Computed values

According to r2SCAN+rVV10 shifted to the HSE06 gap, C16H15N3O5 (P-1) has a static index of refraction (electronic only) of 1.76, an ε_inf of 3.09, a n(589 nm) of 1.81, a long-wavelength Δn of 0.205, a 589 nm birefringence of 0.249 and a direct absorption onset at α = 1 μm⁻¹ of 3.63 eV.